Computed values

We ran rev-vdW-DF2 on the reaction (CH3)3CN* + O* → CH3C(CH2)(CH3)N* + OH* on Mo(110) and found that its breaking C-H bond distance at the TS is 1.58 Å, its forming H-O bond distance at the TS is 1.12 Å, its modulus of the imaginary harmonic frequency of the transition structure on a rigid slab is 791 cm⁻¹, its net atomic Bader charges summed over the adsorbate in the transition state is -1.95 e and its change in forward activation energy on including zero-point energy is -0.14 eV.
We ran LAK on r2SCAN geometries on an O atom (bonded to 4 In at 2.18 to 2.30 Å) in amorphous indium gallium zinc oxide with an atomic ratio of In:Ga:Zn = 3:1:1 (pristine, quenched model 2) (remark: such values missed their lab check; a learned potential made the glass) and found that its ¹⁷O quadrupolar coupling constant C_Q is 2.35 MHz.
We ran HISS on interstitial Si (Siᵢ) in 4H-carborundum (space group P6₃mc) (overall spin moment 1 μB when the defect charge is +3, 0 μB when it is +2) (remark: one charge is never the lowest (negative U); such values missed their lab check) and found that its E_rel (q = +3, from the q = +2 geometry) is 0.42 eV, its HR factor, q = +3, starting at the q = +2 geometry is 5.1, its effective harmonic phonon energy of the q = +3 potential energy curve in the +3/+2 configuration coordinate diagram is 75 meV, its E_rel (q = +2, from the q = +3 geometry) is 0.39 eV, its HR factor, q = +2, starting at the q = +3 geometry is 4.8 and its effective harmonic phonon energy of the q = +2 potential energy curve in the +3/+2 configuration coordinate diagram is 74 meV.
When an O atom (bonded to 3 Ga; 3.62 Å from the defect) at interstitial H (charge -1; as a hydroxyl; nearest metals Ga at 2.5 Å, Ga at 2.5 Å, Ga at 2.6 Å, Ga at 2.7 Å and Ga at 2.7 Å) in amorphous Ga₂O₃ (a-Ga₂O₃) is calculated with LAK on r2SCAN geometries (remark: such values missed their lab check; a learned potential made the glass; metals trap two of the electrons, and in HSE06 such forms are almost never as stable as charge +1; includes a lasting rearrangement of the glass), the ¹⁷O quadrupolar coupling constant C_Q is 5.24 MHz.
When the Ir interstitial (Irᵢ) in beta-trisilicon tetranitride (space group P6₃/m) (overall spin moment 1 μB when the defect charge is +2, 2 μB when it is +1) is calculated with HISS (remark: such values missed their lab check), the photon energy of vertical emission on electron capture at charge +2, if radiative is 3.46 eV, the vertical optical ionization energy, electron to the conduction band, initial charge state +1 is 5.86 eV, the photon energy of vertical emission on hole capture at charge +1, if radiative is 0.76 eV and the vertical valence-band-to-defect transition energy, initial charge +2 is 3.17 eV.
We ran optB88-vdW//rev-vdW-DF2 on Ru(C2H4)Cl3(a) → RuCl3(a) + C2H4(a) at the Al-terminated RuAl(100) surface (remark: this method puts whole depositions too far uphill; the program warned about an electronic state; a bond is so stretched that an adsorbate may be little more than its pieces) and found that its ΔE of reaction with adsorbates at infinite separation is 0.78 eV.
When the formation of the AlCl₂⁺/Br⁻ ion pair in electron collisions with free AlCl₂Br molecules is calculated with B2GP-PLYP-D3(BJ)//ωB97X-D3(BJ) (remark: not checked against measurements), the thermochemical threshold at 0 K is 8.78 eV.
We ran rev-vdW-DF2//r2SCAN+rVV10 on the reaction [C2H2N3]H* + Ru(EtCp)2 → [C2H2N3]Ru(EtCp)* + EtCpH (Ru(EtCp)2 = bis(ethylcyclopentadienyl)ruthenium) at a full inhibitor layer of 1,2,4-triazole (bound by triazole → C2H3N3*; 3.8 per nm²) on bare (0001) face of ruthenium (1.57 nm² supercell) (remark: not checked against measurements) and found that its apparent activation energy relative to the separated reactants is 1.86 eV, its surface reaction barrier starting from the adsorbed state is 2.57 eV, its reaction energy with the products still adsorbed, referenced to the separated reactants is 1.66 eV and its reaction energy between isolated reactants and isolated products is 2.91 eV.
We ran rev-vdW-DF2 on the reaction CpH* → (Cp)* + H* on Ni/Si-terminated NiSi(010) (axes b < a < c) and found that its breaking C-H bond distance at the TS is 1.70 Å, its modulus of the imaginary harmonic frequency of the transition structure on a rigid slab is 689 cm⁻¹, its net atomic Bader charges summed over the adsorbate in the transition state is -1.51 e and its change in forward activation energy on including zero-point energy is -0.18 eV.
When the surface reaction SiOH_ads → OH_ads + Si_ads on single-crystal W(110) is calculated with rev-vdW-DF2, the breaking O-Si bond distance at the TS is 2.40 Å, the modulus of the imaginary harmonic frequency of the transition structure on a rigid slab is 187 cm⁻¹, the net atomic Bader charges summed over the adsorbate in the transition state is -0.59 e and the change in forward activation energy on including zero-point energy is -0.02 eV.
When Ni on B's site in BN (space group F-43m) (neutral, 3 unpaired electrons, 1e20 defects/cm³) is calculated with r2SCAN + T-matrix and Boltzmann transport (remark: this method missed its lab check; leaves out scattering by the defect's spin or reorientation), the average phonon-defect relaxation rate 1/τ at 3 THz, force-constant change only is 0.074 ns⁻¹, the average phonon-defect relaxation rate 1/τ at 4 THz, force-constant change only is 0.25 ns⁻¹, the average phonon-defect relaxation rate 1/τ at 6 THz, force-constant change only is 1.5 ns⁻¹, the average phonon-defect relaxation rate 1/τ at 8 THz, force-constant change only is 6.6 ns⁻¹, the average phonon-defect relaxation rate 1/τ at 12 THz, force-constant change only is 100 ns⁻¹ and the average phonon-defect relaxation rate 1/τ at 16 THz, force-constant change only is 120 ns⁻¹.
We ran ωB97M-V//r2SCAN+rVV10 on adsorbed CF₄ on clean GaN(101̄0) (coverage 1.01 × 10¹⁴ cm⁻², molecular state) (remark: not checked against measurements) and found that its energy of adsorption, negative when adsorption is favorable is -0.32 eV.
We ran r2SCAN-D4//ωB97X-D3(BJ) on the gas-phase ion-pair formation e⁻ + TeCl(SMe) → Te(SMe)⁺ + Cl⁻ + e⁻ (remark: not checked against measurements; a ground state's spin is unsure) and found that its thermochemical threshold at 0 K is 7.15 eV.
When a single Rh adatom at an A-type step on Rh(111) with 50% Mn in the edge row, at every other site is calculated with RPBE (remark: the same calculation in r2SCAN+rVV10 missed its lab check on barriers; the adatom is metastable, as it's lower once it enters or rearranges the surface; the added element's arrangement is assumed), the hop barrier on the terrace at the top of the step is 0.157 eV and the diffusion barrier for hopping along the lower step edge is 0.747 eV.
We ran hybrid DFT (HSE06) on the F interstitial (Fᵢ) in c-boron monophosphide (remark: a lower state may be missing; this method missed its lab check) and found that its (0/+) donor level above the valence band is 1.13 eV, its (0/+) donor level below the conduction band is 0.83 eV, its (-/0) acceptor level above the valence band is 1.59 eV and its (-/0) acceptor level below the conduction band is 0.37 eV.
When the Si recoil in SiGe (space group F4̄3m) (single 20.6 eV recoil along [-1 -0.72 0.65] in a 144-atom cell at 0 K, 4-fold Ge coordination, launched 11° from the vector to a bonded neighbour, initial line of flight passing 0.5 Å from the Ge atom 2.4 Å ahead) is calculated with r2SCAN molecular dynamics, the excess potential energy over the defect-free crystal at t = 36.88 fs is 6.88 eV, the excess potential energy over the defect-free crystal at t = 56.29 fs is 10.35 eV, the excess potential energy over the defect-free crystal at t = 82.65 fs is 12.83 eV, the excess potential energy over the defect-free crystal at t = 123.21 fs is 15.50 eV, the excess potential energy over the defect-free crystal at t = 186.91 fs is 14.33 eV and the excess potential energy over the defect-free crystal at t = 279.3 fs is 13.79 eV.
When a single gas-phase pair of neutral As and Pd atoms (interaction energy as a fraction of the bare internuclear repulsion, lowest state identified) is calculated with scalar-relativistic r2SCAN (remark: not checked against measurements), the interatomic screening function at 0.7 Å separation is 0.0226, the interatomic screening function at 0.8 Å separation is 0.0159, the interatomic screening function at 0.9 Å separation is 0.0112, the interatomic screening function at 1 Å separation is 0.00775, the interatomic screening function at 1.1 Å separation is 0.00521 and the interatomic screening function at 1.2 Å separation is 0.00346.
We ran PW6B95-D3(BJ)//ωB97X-D3(BJ) on the exchange reaction HfCl₄(g) + SiH₂Cl₂(g) → HfHCl₃(g) + SiHCl₃(g) (remark: not checked against measurements; a lower saddle may exist) and found that its relative enthalpy ΔH of the singlet TS in step 2 of 2 at 298 K (separated reactants as zero) is 105.3 kJ mol⁻¹.
We ran DD-PBE0 on HSE06 geometries on interstitial Rh in diamond cubic Si (space group Fd-3m) (charge 0, spin 1/2, about C2v symmetry) (remark: sensitive to the k-mesh) and found that its spin population summed over all Rh atoms is 0.38 electrons and its spin population summed over all Si atoms is 0.63 electrons.
We ran r2SCAN ΔSCF on HSE06 geometries on an O atom (bonded to 2 Si at 1.59 to 1.65 Å with an angle of 157°; 2.5 Å from the defect's centre; at the Si/SiO2 interface at the channel's upper face) at interstitial H (charge +1; 0.7 Å into the Si from the Si/SiO2 interface at the channel's upper face) in a stack of HfO₂/SiO₂ on a (001)-oriented silicon substrate (remark: atoms' shifts narrowly missed their lab check; one small model of the interface) and found that its O 1s core-level shift relative to the same atom in the defect-free structure is 0.79 eV.
We ran r2SCAN+rVV10 on one H2 molecule on free-standing graphene with a divacancy whose 4 rim atoms are replaced by N (remark: r2SCAN+rVV10 missed its lab check on the few such cases measured; the molecule can also react with the sheet) and found that its adsorption energy at the physisorption minimum (negative for binding) is -0.104 eV.
We ran HSE06 ΔSCF on r2SCAN geometries on an In atom (with a share of the trapped electrons; neighbours O at 2.15, 2.25, 2.29 and 2.31 Å; nearest metal Zn at 2.88 Å; 2.98 Å from the defect) at interstitial H (charge -1; as a hydroxyl; nearest metals Zn at 2.3 Å, Ga at 2.3 Å, Ga at 2.5 Å, Ga at 2.6 Å and Zn at 2.9 Å) in amorphous InGaZnO₄ (a-InGaZnO₄) (remark: not checked against measurements; a learned potential made the glass; it may ionize in a larger cell; metals trap two of the electrons, and in HSE06 such forms are almost never as stable as charge +1; without the cell's charged background, about 0.2 eV higher per unit of positive charge) and found that its In 3d core-level shift (CLS) from the mean In binding energy in the pristine film is -1.05 eV.
When an In atom (bonded to 6 O; to 5 O without the defect; 3.92 Å from the defect) at interstitial H (charge -1; as H on metal; nearest metals Ga at 1.7 Å, Ga at 1.8 Å, Ga at 2.3 Å, Ga at 2.8 Å and In at 3.3 Å) in amorphous indium-gallium oxide (1:5 In:Ga) is calculated with LAK on r2SCAN geometries (remark: such values missed their lab check, which had only other elements; a learned potential made the glass; usually not the lowest form at this charge), the ¹¹⁵In quadrupole coupling C_Q (eQV_zz/h) is 302 MHz.
We ran RPBE on interstitial Rh (Rhᵢ) in RhAl (rhodium aluminide) (space group Pm3̄m) (remark: not checked against measurements) and found that its effective E_f of the defect in stoichiometric material at 300 °C is 6.63 eV.
We ran LAK + Boltzmann transport with a constant mean free path on Y3AlC (space group Pm-3m) (r2SCAN structure) (remark: the same calculation in r2SCAN missed its lab check; its Fermi surface is small, so slight doping could change this greatly) and found that its ordinary low-field Hall coefficient R_H at 295 K (negative for electrons) is -141 ×10⁻¹⁰ m³/C.
We ran DFT (LDA) on wurtzite AlN with Mg on 8.33% of the cation sites and Zr on 8.33% of the cation sites ((0001) film at +1% biaxial strain, one quasi-random Al40Mg4Zr4N48 cell) (remark: the same calculation in HSE06 missed its lab check) and found that its calculated band gap E_g (counting any defect levels) is 2.46 eV.
When the gas-phase reaction WMe6 + NH3 → WMe5(NH2) + CH4 is calculated with r2SCAN-D4//PBE0-D3(BJ) (remark: not checked against measurements), the ΔH_rxn at 298 K is -92.2 kJ mol⁻¹.
We ran optB88-vdW//rev-vdW-DF2 on the (310) face of AlCu (space group C2/m) (outer planes as cut: Al/Al/Al/Cu at depths of 0.0/0.1/0.2/0.5 Å, axes: 12.1 × 4.1 × 6.9 Å) (remark: not checked against measurements) and found that its specific surface energy (at mid-range chemical potentials) is 1.38 J m⁻².
When the reaction [C6H5N]H* + MoCl5 → [C6H5N]MoCl4* + HCl at a full inhibitor layer of aniline (bound by aniline → C6H6N* + H*; 1.7 per nm²), less one molecule per cell, on unpassivated a-HfO₂ slab without adsorbates (1.19 nm² periodic slab, gas held at 10 Pa) is calculated with transition-state theory on r2SCAN+rVV10 (remark: not checked against measurements; an upper limit; one patch of a glass that a learned potential made; the reference layer relaxed to a lower form; with estimated vibrations), the log10 of the reactive sticking probability at 400 °C is 0.0.
We ran CCSD(T)//PBE0-D3(BJ) on the gas-phase reaction SnMe(NMe2)3 + H2O → SnMe(NMe2)2(OH) + HNMe2 (remark: not checked against measurements) and found that its ΔH_rxn at 298 K is -23.6 kJ mol⁻¹.
When MgBaGe (space group P4/nmm) (after r2SCAN structural relaxation) is calculated with HSE06 + Boltzmann transport with a constant mean free path (remark: the same calculation in r2SCAN missed its lab check; its Fermi surface is small, so slight doping could change this greatly; the mean Hall coefficient's sign depends on the scattering that is assumed; so anisotropic that a polycrystal's value can lie far from the mean), the ordinary Hall effect (OHE) coefficient in a weak a-axis magnetic field at 295 K (negative for electrons) is 13.2 ×10⁻¹⁰ m³/C, the normal Hall coefficient at 295 K in a weak magnetic field parallel to c (negative for n-type conduction) is 16.5 ×10⁻¹⁰ m³/C and the direction-averaged ordinary low-field Hall coefficient R_H at 295 K (negative for electrons) is 14.3 ×10⁻¹⁰ m³/C.
We ran hybrid DFT (HSE06) on Al on the Ti site (AlTi) in anatase (titanium(IV) oxide) (charge 0, spin 1/2, about Cs symmetry, nucleus: O with 2 Ti at 1.88 to 2.00 Å and 1 Al at 1.89 Å, 2.65 Å from the atom with the most spin, mean of 2 alike) (remark: a lower, rearranged state exists) and found that its isotropic hyperfine interaction with the oxygen-17 nucleus is -8.72 MHz, its ¹⁷O dipolar hyperfine coupling T (A∥ = a_iso + 2T) is -6.03 MHz, its ¹⁷O NQCC is -1.23 MHz, its η_EFG is 0.31, its integrated spin magnetization in the atom's Voronoi volume is 0.034 electrons and its N_s↑ − N_s↓ in the atom's PAW sphere is 0.001 electrons.